Computed values

Compound, Symmetry, Functional, Remark, Result
delafossite cuprous aluminate, R-3m, HSE06+BSE, -, binding energy of the lowest direct exciton 0.596 eV; energy of the lowest bright exciton 3.609 eV; onset of strong absorption (10 per μm) 3.377 eV; reflectance at 589 nm 17.87 %; refractive index at 589 nm 2.464
titanium orthosilicate, I41/amd, HSE06+BSE, -, binding energy of the lowest direct exciton 0.466 eV; energy of the lowest bright exciton 4.073 eV; refractive index at 589 nm with excitons 2.377
Si4N4SO, Cm, G0W0+BSE, -, binding energy of the lowest direct exciton 0.845 eV; energy of the lowest bright exciton 6.475 eV; refractive index at 589 nm with excitons 2.006
scheelite-type barium molybdate, -, HSE06+BSE, -, binding energy of the lowest direct exciton 2.053 eV; energy of the lowest bright exciton 3.976 eV; refractive index at 589 nm with excitons 1.939
RbScSe2, R3m, HSE06+BSE, -, binding energy of the lowest direct exciton 0.389 eV; energy of the lowest bright exciton 2.559 eV
LaAgO3, Ama2, HSE06+BSE, doubtful, binding energy of the lowest direct exciton 0.898 eV; energy of the lowest bright exciton 2.157 eV